Computed values

Within r²SCAN+U, VNbO4 (I41/a) is found to have a valence-band hole effective mass within the ab plane of 1.8 m_0 and a hole mass parallel to the c-axis of 4.5 m_0. AcTlO3 (P21/m) was studied in DFT (r2SCAN), where its hole effective mass along [010] equals 1.8 m_0, its m_h at 2° to the (001) plane normal equals 2.4 m_0 and its hole effective mass m_h* at 2° from [100] equals 16 m_0. CuAuSe4 (P21/m) was studied in DFT (r2SCAN), where its hole effective mass along [010] equals 0.36 m_0, its hole effective mass m_h* at 25° from [100] equals 0.51 m_0 and its m_h at 25° to the (001) plane normal equals 1.8 m_0. Within r²SCAN+rVV10, C8H10K4O13 (C2) is found to have a m_h at 3° to the (001) plane normal of 5.0 m_0, a hole effective mass along [010] of 9.5 m_0 and a hole effective mass m_h* at 3° from [100] of 24 m_0. Within DFT (r2SCAN), BaPuAs2O8 (C2/m) is found to have an effective mass of holes at 7° to the bc-plane normal of 3.9 m_0, an effective mass of holes at 7° to the c-axis of 10 m_0 and a hole effective mass along [010] of 13 m_0. Au2O3 (Fdd2) was studied in DFT (r2SCAN), where its a-axis hole mass m_h,a equals 2.0 m_0, its hole effective mass along [010] equals 2.4 m_0 and its hole mass parallel to the c-axis equals 3.8 m_0. Within r²SCAN+U+rVV10, MnZnRbCl5 (C2/c) is found to have an effective mass of holes at 2° to the c-axis of 2.4 m_0, an effective mass of holes at 2° to the bc-plane normal of 35 m_0 and a hole effective mass along [010] of 43 m_0. V2YYbO8 (I-4m2) was studied in DFT (r2SCAN), where its valence-band hole effective mass within the ab plane equals 45 m_0 and its hole mass parallel to the c-axis equals 18 m_0. C13H13NO5 (Pc) was studied in r²SCAN+rVV10, where its effective mass of holes at 2° to the c-axis equals 4.2 m_0, its hole effective mass along [010] equals 22 m_0 and its effective mass of holes at 2° to the bc-plane normal equals 33 m_0. Within DFT (r2SCAN), Al2TeS4 (I4/m) is found to have a valence-band hole effective mass within the ab plane of 1.1 m_0 and a hole mass parallel to the c-axis of 1.2 m_0. Within r²SCAN+rVV10, BiPmRb2S4 (P2/m) is found to have an a-axis hole mass m_h,a of 0.32 m_0, a hole effective mass along [010] of 2.4 m_0 and an out-of-plane hole effective mass (⊥ ab) of 3.8 m_0. Within r²SCAN+rVV10, Ag2GeTe2S (Cmc21) is found to have an a-axis hole mass m_h,a of 0.49 m_0, a hole mass parallel to the c-axis of 1.1 m_0 and a hole effective mass along [010] of 1.8 m_0.